When SnGe (space group P3m1, trigonal) is calculated with r2SCAN meta-GGA, the heat of formation is 0.1 eV atom⁻¹.

We ran vdW-DF-cx on In4C2Sn (space group R3m) and found that its heat of formation is 0.7 eV atom⁻¹.

When Nb$_4$V$_2$As$_5$ (space group Ibam, orthorhombic) is calculated with DFT (PBE), the heat of formation is -0.4 eV atom⁻¹.

We ran TPSS on titanium orthosilicate (space group Pmma, orthorhombic) (remark: doubtful: it includes the strain energy of another functional's geometry) and found that its heat of formation is -2.9 eV atom⁻¹.

When SrSnZr$_2$O$_6$ (space group P4/mmm, tetragonal) is calculated with MACE-MPA-0 (machine-learned potential), the heat of formation is -2.9 eV atom⁻¹.

We ran PBE+D3(BJ) on LuTlPI (space group R3m, rhombohedral) and found that its heat of formation is -1.1 eV atom⁻¹.

We ran DFT-LDA on ScGeSe$_2$I (space group I$\bar{4}$m2, tetragonal) and found that its heat of formation is -0.9 eV atom⁻¹.

When CdMgTe$_2$ (space group P3m1, trigonal) is calculated with DFT-LDA, the heat of formation is -0.6 eV atom⁻¹.

We ran DFT (PBEsol) on Nb$_3$HfO$_8$ (space group Immm, orthorhombic) and found that its heat of formation is -2.8 eV atom⁻¹.

When Sc$_2$AuZnGe$_2$ (space group Pmm2, orthorhombic) is calculated with DFT (PBEsol), the heat of formation is -0.6 eV atom⁻¹.

We ran LAK on iron(III) tantalate (space group Cmmm, orthorhombic) (remark: not the ground state; doubtful: it includes the strain energy of another functional's geometry) and found that its heat of formation is -2.6 eV atom⁻¹.

When Y3AlO6 (space group Cm) is calculated with revTPSS (remark: doubtful: it includes the strain energy of another functional's geometry), the heat of formation is -3.4 eV atom⁻¹.

When α-quartz germanium dioxide (space group P3$_1$21, trigonal) is calculated with r2SCAN meta-GGA (remark: doubtful: it includes the strain energy of another functional's geometry), the heat of formation is -1.7 eV atom⁻¹. When GeO2 (P3121) is measured, the formation enthalpy is -557.82 kJ/mol (hexagonal, 298 K).

We ran DFT (PBEsol) on WAl$_3$N$_2$ (space group Imm2, orthorhombic) (remark: doubtful: it includes the strain energy of another functional's geometry) and found that its heat of formation is -0.3 eV atom⁻¹.

We ran r2SCAN meta-GGA on MoTiN (space group Pmn21) (remark: doubtful: it includes the strain energy of another functional's geometry) and found that its heat of formation is -1.0 eV atom⁻¹.

When CdZnO$_2$ (space group P4mm, tetragonal) is calculated with DFT-LDA, the heat of formation is -1.1 eV atom⁻¹.